According to r2SCAN meta-GGA, Ti6ON2 [P-31m] has a ρ of 4.99 g/cm^3, a ΔE vs. competing phases of 15 meV atom⁻¹, an E_coh per atom of 6.12 eV/atom and a DOS at the Fermi level of 0.67 per eV per atom.